{"formula": "ScHfC2", "sg": "R-3m, #166", "xc": "r2SCAN", "ω_log [meV]": 43.5, "r2SCAN London penetration depth λ_L in the clean limit [nm]": 38, "intrinsic coherence length ξ_0 from r²SCAN [nm]": 756, "relative width of the superconducting gap distribution on the Fermi surface (r2SCAN functional) [%]": 86, "twice the first moment of the Eliashberg function α²F(ω) in r2SCAN [meV²]": 1044}
{"formula": "ScTi4N5", "sg": "I4/m, #87", "xc": "PBEsol", "ω_log [meV]": 37.0, "intrinsic London penetration depth [nm]": 39, "ξ_0 (clean limit) [nm]": 76, "Fermi-surface variation of the superconducting energy gap Δ [%]": 42, "λ_ep⟨(ħω)²⟩ [meV²]": 1235}
{"formula": "fluorite-type CuAl2", "sg": "Fm-3m", "case": "spin-orbit: if heavy", "xc": "r2SCAN", "ω_log [meV]": 26.4, "electron–phonon coupling constant times mean square phonon energy (r2SCAN, including any spin–orbit correction) [meV²]": 255}
{"formula": "TiVC2", "sg": "R-3m, #166", "xc": "PBEsol", "ω_log [meV]": 40.8, "intrinsic London penetration depth [nm]": 50, "ξ_0 (clean limit) [nm]": 169, "Fermi-surface variation of the superconducting energy gap Δ [%]": 66, "λ_ep⟨(ħω)²⟩ [meV²]": 1254}
{"formula": "LiAl7", "sg": "Fm-3m, #225", "case": "spin-orbit: if heavy", "xc": "r2SCAN", "ω_log [meV]": 27.0, "r2SCAN London penetration depth λ_L in the clean limit, including any SOC correction [nm]": 26, "clean-limit coherence length (r2SCAN, with any SOC correction) [nm]": 2251, "electron–phonon coupling constant times mean square phonon energy (r2SCAN, including any spin–orbit correction) [meV²]": 371}
{"formula": "Sc8O7", "sg": "Fm-3m", "xc": "PBEsol", "ω_log [meV]": 30.7, "intrinsic London penetration depth [nm]": 74, "ξ_0 (clean limit) [nm]": 13, "Fermi-surface variation of the superconducting energy gap Δ [%]": 29, "λ_ep⟨(ħω)²⟩ [meV²]": 1069}
{"formula": "TiNbC2", "sg": "R-3m, #166", "case": "spin-orbit: if heavy", "xc": "r2SCAN", "ω_log [meV]": 36.4, "r2SCAN London penetration depth λ_L in the clean limit, including any SOC correction [nm]": 42, "clean-limit coherence length (r2SCAN, with any SOC correction) [nm]": 120, "superconducting gap variation across the Fermi surface (r2SCAN, SOC-corrected where applicable) [%]": 37, "electron–phonon coupling constant times mean square phonon energy (r2SCAN, including any spin–orbit correction) [meV²]": 1313}
{"formula": "Sc3ZrC3O", "sg": "Pm-3m", "xc": "PBEsol", "ω_log [meV]": 47.2, "intrinsic London penetration depth [nm]": 54, "ξ_0 (clean limit) [nm]": 306, "Fermi-surface variation of the superconducting energy gap Δ [%]": 52, "λ_ep⟨(ħω)²⟩ [meV²]": 1173}
{"formula": "Li4RhH5", "sg": "I4/m, #87", "xc": "PBEsol", "ω_log [meV]": 48.2, "intrinsic London penetration depth [nm]": 55, "ξ_0 (clean limit) [nm]": 128, "Fermi-surface variation of the superconducting energy gap Δ [%]": 85, "λ_ep⟨(ħω)²⟩ [meV²]": 3449}
{"formula": "CaF2-type CoSi2", "case": "spin-orbit: if heavy", "xc": "r2SCAN", "ω_log [meV]": 27.4, "r2SCAN London penetration depth λ_L in the clean limit, including any SOC correction [nm]": 36, "clean-limit coherence length (r2SCAN, with any SOC correction) [nm]": 1999, "electron–phonon coupling constant times mean square phonon energy (r2SCAN, including any spin–orbit correction) [meV²]": 438}
{"formula": "RuB2", "sg": "Pmmn, #59", "case": "spin-orbit: if heavy", "xc": "r2SCAN", "ω_log [meV]": 30.4, "r2SCAN London penetration depth λ_L in the clean limit, including any SOC correction [nm]": 64, "clean-limit coherence length (r2SCAN, with any SOC correction) [nm]": 1036, "superconducting gap variation across the Fermi surface (r2SCAN, SOC-corrected where applicable) [%]": 149, "electron–phonon coupling constant times mean square phonon energy (r2SCAN, including any spin–orbit correction) [meV²]": 764}
{"formula": "In3S4", "sg": "C2/m, #12", "xc": "PBEsol", "ω_log [meV]": 16.7, "intrinsic London penetration depth [nm]": 69, "ξ_0 (clean limit) [nm]": 1089, "λ_ep⟨(ħω)²⟩ [meV²]": 183}